Computed values

| crystal | symmetry | system | theory | remark | electron affinity χ [eV] |
|---|---|---|---|---|---|
| cotunnite-type MnF2 (001) surface | Pnma | 13.7 Å thick film | r2SCAN+rVV10 | not the ground state | 3.68 |
| Ba2CN2Br2 | C2/m | (010) surface, 6.9 Å film | GGA-PBEsol | - | 1.59 |
| AuAlClBr3 | P1 | sheet, 2 layers | DFT-LDA | doubtful | 4.46 |
| barium zirconium oxide (BaZrO3) | R-3c | (10-10)-oriented surface, 5.1 Å thick film | GGA-PBEsol | - | 1.37 |
| indium gallium aluminum phosphide (InGa2Al3P6) | C2 | (100)-oriented surface, 5.9 Å thick film | DFT-LDA | - | 5.16 |
| InSbS2Se | P2_1/m | freestanding sheet, 1-layer | HSEsol | - | 4.09 |
| alpha-ZrI2 | - | freestanding sheet, 2-layer-thick film | HSE06+D3 | - | 3.61 |
| Rb2GeClBr3 (100) surface | Immm | 12.9 Å thick film | PBEsol+D3(BJ) | - | 3.12 |
| SrCa5S6 | C2/m | (010) surface, 6.0 Å film | vdW-DF3-opt1 | - | 2.99 |
| α-GaBr2 (001) surface | Pnna | 10.0 Å thick film | SOGGA | - | 3.41 |
| Pb5SSe2Te2 (110) surface | I4mm | 8.8 Å thick film | r²SCAN | - | 3.64 |
| SrReO3 | C2/m | (110) surface, 15.6 Å film | DFT-LDA | - | 3.15 |
| barium magnesium hydride (Ba2MgH6) | Fm-3m | (111)-oriented surface, 4.6 Å thick film | GGA-PBEsol | - | 0.89 |
| In5PAs2Sb2 | I-4m2 | (100) surface, 8.8 Å film | DFT-LDA | - | 4.12 |
| cadmium chloride (CdCl2) | R-3m | freestanding sheet, 5-layer-thick film | r2SCAN+D3(BJ) | - | 4.05 |
| rubidium lead oxide (Rb2PbO3) | Pnma | (110)-oriented surface, 7.9 Å thick film | r²SCAN | - | 2.39 |
| Zr2TiS6 | C2/m | sheet, 2 layers | HSE06+D3 | - | 5.34 |
| MgBe2Se3 | Cc | (010) surface, 5.8 Å film | HSE | - | 2.93 |
| K2AuCoO4 | Amm2 | (010) surface, 6.6 Å film | r²SCAN | - | 3.21 |
| AlIn4P2Sb3 (010) surface | Cm | 4.4 Å thick film | HISS | - | 3.51 |
| calcium aluminum selenide (CaAl2Se4) | I422 | (100)-oriented surface, 7.4 Å thick film | HSE | - | 3.01 |
| Mg2SrP2O8 (10-11) surface | P-3 | 11.8 Å thick film | HSE12s | - | 1.59 |
| Ga3As2Sb (10-10) surface | P31m | 18.5 Å thick film | HISS | - | 3.84 |
| sodium gallium arsenide (NaGaAs) | C2/m | (001)-oriented surface, 21.3 Å thick film | rVV10 | - | 2.93 |
| cesium potassium rhodium fluoride (Cs2KRhF6) | Fm-3m | (110)-oriented surface, 6.4 Å thick film | vdW-DF3-opt2 | - | 2.31 |
| Zn3Be2SSe4 (010) surface | Cm | 5.7 Å thick film | r²SCAN | - | 3.64 |
| Hg5SeTe4 (100) surface | I-4 | 20.3 Å thick film | r2SCAN+D3(BJ) | - | 4.61 |
| lithium lead oxide (Li2PbO3) | - | (010)-cut slab, t ≈ 14 Å, outermost Pb atoms replaced with Sn | vdW-DF-cx | - | 4.82 |
| SrSeO3 (100) surface | Pnma | 6.2 Å thick film | DFT-LDA | - | 1.45 |
| SnO2 | - | sheet | DFT-LDA | - | 5.93 |
| platinum telluride (PtTe2) | P6_3mc | freestanding sheet, 1-layer | HSE06+D3(BJ) | - | 3.94 |
| PtSn4S5Se5 | Cm | freestanding sheet, 2-layer-thick film | rev-vdW-DF2 | doubtful | 5.39 |